Simulation summary

## Hf3TiO8 [I-42m], Ti on Hf's site, site 4d at 0 0.5 0.25, in the growth that favours it most
r2SCAN with HSE06 band edges results
remark: further charges may be stable
E_f(q = 0, E_F = E_VBM): 0.09 eV
E_f(q = -1, E_F = E_VBM): 4.32 eV

## Co₃InN [Pm3̄m, cubic]
DFT (r2SCAN) results
maximum phonon frequency: 628 cm⁻¹
average phonon frequency: 257 cm⁻¹
T_D derived from the average phonon frequency: 494 K
largest phonon band gap: 122 cm⁻¹